Crystal; Method; Theoretical upper sheet's gap [eV]
1L-phosphorene/1L-Bi2Te2S; HSE06 with r2SCAN's spin-orbit shift; 1.55